Simulation summary

## RhBi$_3$ (space group Pnma)
Eliashberg theory (on r2SCAN's linear response, with PBEsol's spin-orbit correction) results
r2SCAN electronic specific heat coefficient γ, including any spin-orbit correction: 9.27 mJ/(mol K²)
anisotropic Eliashberg T$_c$ (r2SCAN, with any spin-orbit correction): 2.6 K
electron-phonon interaction constant λ: 0.76
superconducting transition temperature from isotropic Eliashberg theory: 2.4 K
relative width of the superconducting gap distribution on the Fermi surface in r2SCAN, with any spin-orbit coupling correction: 27 %
r2SCAN London penetration depth λ$_L$ in the clean limit, including any SOC correction: 99 nm
expt.: superconducting temperature 3.2 K (NiB3 type, orthorhombic)